According to r2SCAN, Zr2Au2Zn15 (R-3m) has a permittivity at 633 nm (ε1) of 0.60 and a permittivity at 633 nm (ε2) of 19.